Computed values

trigonal MgYCuP2 (P3m1, no. 156) | rMS-RPBEl | effective mass of electrons 0.47 m_e
monoclinic AuAsO4 (C2/c, no. 15) | DFT (PBEsol) (remark: doubtful: it relaxed to a cell whose proportions differ from the given one's by over 8%) | effective mass of electrons 1.81 m_e
SiBiTe3 (P-31m) | HSE06+D3(BJ) | effective mass of electrons 0.20 m_e
triclinic Na4In4AsP3 (P1, no. 1) | DFT (PBEsol) (remark: doubtful) | effective mass of electrons 0.12 m_e
tetragonal Mg2HgZnS4 (I-42m, no. 121) | DFT (PBEsol) | effective mass of electrons 0.19 m_e
monoclinic CuSe2Cl (P21/c, no. 14), nanosheet, 3L | rVV10 | effective mass of electrons 1.00 m_e
BeHgS2 (I-42d) | DFT (PBEsol) | effective mass of electrons 0.21 m_e
monoclinic Sr2PbSnO6 (P21/c, no. 14) | DFT (r2SCAN) | effective mass of electrons 0.49 m_e
orthorhombic BaGaAlSeS3 (Aem2, no. 39) | DFT (r2SCAN) | effective mass of electrons 0.39 m_e
SrCuInS3 (P21/m) | DFT (PBEsol) | effective mass of electrons 0.22 m_e
orthorhombic BeCd2SeTe2 (Imm2, no. 44) | TASK | effective mass of electrons 0.18 m_e
RbSc5Te7Se (Cm) | DFT (r2SCAN) (remark: doubtful) | effective mass of electrons 0.54 m_e
tetragonal MgTl2SiTe4 (I-42m, no. 121) | DFT-LDA | effective mass of electrons 0.33 m_e
tetragonal Cs5HBr4 (I4/mmm, no. 139) | r2SCAN+D3(BJ)+SOC | effective mass of electrons 0.53 m_e
BeAg2SiTe2Se2 (C2) | HLE17 | effective mass of electrons 0.20 m_e
monoclinic Ga4BNP4 (Cm, no. 8) | OFR2 | effective mass of electrons 0.33 m_e
triclinic ZrS2Br2 (P-1, no. 2), nanosheet, 2L | r2SCAN+D3(BJ)-ATM | effective mass of electrons 3.27 m_e
tetragonal CuAl2AsSe2 (I-4m2, no. 119) | PBEsol+D3(BJ) | effective mass of electrons 0.17 m_e
Re2SSeTe2 (P-1), sheet, 3 layers | r2SCAN+D3(BJ) (remark: doubtful) | effective mass of electrons 1.48 m_e
Cs3H2F (Immm) | BLYP (remark: doubtful) | effective mass of electrons 0.82 m_e
K2CdSnS4 (I-4) | DFT (PBEsol) | effective mass of electrons 0.33 m_e
monoclinic In6TeS3Se2 (Cm, no. 8), nanosheet, 1-layer-thick film | rev-vdW-DF2 | effective mass of electrons 0.20 m_e
orthorhombic RbNaCdTe2 (Cccm, no. 66) | DFT (PBEsol) | effective mass of electrons 0.17 m_e
monoclinic Rb2Cd2SSe2 (C2/m, no. 12) | AM05 | effective mass of electrons 0.21 m_e